Simulation summary

[PET-OMat-S (machine-learned potential)] GaIn₂N₃ (space group Pm, no. 6), ε_[010] = -2.4%, uniaxial: V/N = 14.4 A^3/atom
[PBE] Ga₂InSbN₄ (space group P4̄2m, no. 111): electronic DOS in a window of about ±0.2 eV centered on the Fermi energy = 0.175 states/eV per atom
[PBE] Hf3O8 (space group Cmmm) (remark: doubtful): electronic DOS in a window of about ±0.4 eV centered on the Fermi energy = 1.145 states/eV per atom
[LDA] Ti (space group Im-3m): electronic DOS in a window of about ±0.2 eV centered on the Fermi energy = 2.283 states/eV per atom, average electron speed at the Fermi level = 2.997 10⁵ m/s
[PBEsol] Cd₁₃Fe (space group C2/m, no. 12), ε_[010] = +1.5%, uniaxial: electronic DOS in a window of about ±0.4 eV centered on the Fermi energy = 0.398 states/eV per atom, spin polarization near EF = -21.93 %, maximum spin magnetic moment on a single atom = 2.167 μ_B, longitudinal stress in uniaxial tension (+) or compression (−) = 0.212 GPa
[HSE06@PBE] AlGa₂In₂N₅ (space group C222₁, no. 20), ε_[010] = -1%, uniaxial: calculated smallest direct gap = 1.681 eV
[HSE06@PBE] molybdenum ditelluride (MoTe₂), 2D form: EA = 3.30 eV
[PBE] Ti₂Si₃C₅ (space group R3m, no. 160), under biaxial strain of +1.5% in the (0001) plane: elastic strain energy = 6.403 meV atom⁻¹, direction-averaged in-plane stress σip (positive for tension) = 5.849 GPa
[PBEsol] Si₂CGe (space group I4̄2d, no. 122), under biaxial strain of +1% in the (001) plane (remark: without LO-TO splitting): highest phonon wavenumber at q = 0 (without LO–TO splitting) = 694 cm^-1
[PBEsol] Ba2TiTaO6 (space group P4/mmm), +1.6% uniaxial strain along [001]: V/N = 13.3 A^3/atom
[vdW-DF2] InNiCoZr₂ (space group Cmmm, no. 65), under biaxial strain of +1.5% in the (001) plane: electronic DOS in a window of about ±0.2 eV centered on the Fermi energy = 0.622 states/eV per atom
[PET-OMAD-S (machine-learned potential)] CuAu-type In₀.₅Ga₀.₅As: Voigt–Reuss–Hill shear modulus = 28.83 GPa, isotropic Young's modulus in the Voigt–Reuss–Hill (VRH) scheme = 74.15 GPa, elastic constant C11 = 103.5 GPa, elastic constant C12 = 23.84 GPa, elastic constant C13 = 44.81 GPa, elastic constant C33 = 85.24 GPa